With MS0, we obtain for a neutral missing aluminum atom (8-fold site) in Ru2CoAl3 (P4/mmm, no. 123) (24-atom supercell, referenced to the pure elements) a defect formation energy of 5.08 eV.

Calculations on a 2D sheet of TiP2O6F2 (P-3, no. 147) (number of layers: 1) with r2SCAN+D3(BJ) yield an energy of cleavage of 0.23 J/m2.

Calculations on Cr substituting for Ge in HfGeO4 (I41/a) (1 in 4) with DFT (r2SCAN) yield an a-axis lattice constant of 4.859 Å, a lattice parameter c of 10.50 Å, a mean dopant-site bond length (CN = 4) of 1.793 Å and a ΔV/V (per-atom volumes) of 0.007 %.

Calculations on Rb4IrO4(010) (C2/m, no. 12) (9.7 Å thick) with HSE03 yield a computed band gap E_g of 1.24 eV.

With DFT (PBEsol), we obtain for a neutral Sr vacancy (next to 4 Au and 8 Ge) in Sr2AuGe3 (Fmmm) (24-atom cell) a mean density of states in a window of roughly ±0.4 eV centred on E_F of 0.330 states/eV per atom.

Calculations on Zr8Ni2AlGa (P422) with hybrid DFT (HSE06) yield a mean density of states in a window of roughly ±0.4 eV centred on E_F of 0.924 states/eV per atom, a max. Γ phonon freq. (computed cell) of 327.7 cm-1 and a mixing energy relative to Zr4NiAl and Zr4NiGa in the P4/mcc structure of -0.976 meV atom⁻¹.

Calculations on Cs2Cd2OSe2 (C2/m, no. 12) with DFT (PBEsol) yield a min. optical phonon freq. at Γ (imag. as negative) of 48.00 cm-1.

Calculations on a 2D sheet of ScTeSe4 (C2/m, no. 12) (3-layer stack) with HSE06+D3(BJ) (remark: doubtful: the cells may differ in a second way, such as a distortion that only some of them made, so their differences needn't come from the stated change) yield a vacuum work function of 6.06 eV.